Computed values

When a Zn atom (bonded to 4 O at 1.90 to 2.00 Å) in amorphous Ga-Zn-O with Ga:Zn = 1:5 (defect-free quenched configuration #7) is calculated with r2SCAN (remark: such values missed their lab check; a learned potential made the glass), the quadrupole coupling C_Q of ⁶⁷Zn is -11.5 MHz and the field-gradient asymmetry η is 0.86. When a Zn atom (bonded to 4 O; 3.89 Å from the defect) at an O vacancy with one H 2.2 Å away (charge -1; as H on metal; the missing O was bonded to 4 Zn; the metals nearest to the vacant site are Zn at 1.6 Å, Zn at 1.6 Å, Zn at 1.9 Å, Zn at 2.3 Å and Zn at 3.4 Å) in amorphous In-Zn oxide (In:Zn = 1:5) is calculated with r2SCAN (remark: such values missed their lab check; a learned potential made the glass; it may ionize in a larger cell; metals trap two of the electrons, and in HSE06 such forms are almost never as stable as charge +1), the quadrupole coupling C_Q of ⁶⁷Zn is 17.6 MHz and the field-gradient asymmetry η is 0.70.